Computed values

compound  symmetry  theory  remark  result
ordered CdS0.8Te0.2  I-4m2  r2SCAN+SOC  doubtful: it includes the strain energy of another functional's geometry  E_f -0.75 eV/atom
W3MoS3Se5  P3m1  HSE06+D3(BJ)  without LO-TO splitting  highest Γ-point phonon frequency 446 cm^-1